Crystal, Symmetry, System, Method, Remark, Result, observed
CaSe2Zn, "P-4m2, #115", (111) surface plane, r²SCAN+rVV10, -, surface energy σ 0.1 J/m², -
Rh3Te8, "R-3, #148", (02-21) surface plane, RPBE, -, DFT-RPBE adsorption energy E_ads of O 1.62 eV; ΔE_CO* (RPBE) -0.92 eV; E_ads(O) − E_ads(CO) (RPBE) 2.54 eV, -
Au on BeTe-capped InP(110) (cap thickness: 3 atomic layers), -, -, PBE, -, n-type Schottky barrier height 0.666 eV; interfacial work of separation 1.15 J/m², -
AlNdO4Sr, "I4mm, #107", -, DFT (r2SCAN), -, mass density 6.21 g/cm^3; formation energy with respect to competing phases -1 meV per atom, -
NiSnTh, "F-43m, #216", -, r²SCAN+rVV10, -, ΔHf -0.7 eV per atom, -
ErOs2Zr, "P4/mmm, #123", -, DFT-PBEsol, -, ΔHf -0.3 eV per atom, -
BiIO4Pb3, "Cmcm, #63", -, HSE06+D3, -, magnetization M 0.0 μB per atom, -
Y2Se3, Fddd, -, r²SCAN+rVV10, -, magnetization M 0.0 μB per atom, -
OSe2W, "P4/mbm, #127", -, r²SCAN+rVV10, -, mass density 7.55 g/cm^3; formation energy with respect to competing phases 176 meV per atom; cohesive energy 5.07 eV per atom; electronic density of states at the Fermi level N(EF) 0.06 per eV per atom, -
"Si, doped with 10^20.4 cm⁻³ Ga, grown at 900 °C", -, -, "HSE (25% exact exchange in Si, 33% in Ge) defect energies in mass action", -, log10 p (cm^-3) 20.40; dopant supersaturation 0.451 eV, -
"Si: silicon with 1 C and 4 O added, structure 4957ea", -, -, DFT (r2SCAN), -, total energy change from the initial state -0.66 eV, -
AgAuZr, "Cmcm, #63", -, r²SCAN+rVV10, -, volume 19 Å3/atom, -
CsGeKO3, "C2/m, #12", -, DFT (r2SCAN), -, mass density 4.13 g/cm^3; formation energy with respect to competing phases 16 meV per atom; cohesive energy 4.22 eV per atom, -
AuCa26S27, "I4/mmm, #139", -, DFT (r2SCAN), the magnetic order is undecided, site magnetic moment (max.) 0.34 Bohr magnetons; magnetization 0.01 T, -
AuCa2Si, "C2/m, #12", -, DFT (r2SCAN), -, volume 25 Å3/atom, -
hexagonal yttrium disilicide, -, -, DFT-PBE, -, mass density 4.18 g/cm^3; formation energy with respect to competing phases 90 meV per atom; cohesive energy 4.97 eV per atom; electronic density of states at the Fermi level N(EF) 0.68 per eV per atom, "density 4.265 g/cm³ (hexagonal, X-ray)"